| Formula | Functional | Birefringence | Optical refractive index |
|---|---|---|---|
| wolframite-type FeNbO4 | HSE06, on the structure from r2SCAN+U, of the electrons alone, at long wavelengths | 0.152 | 2.368 |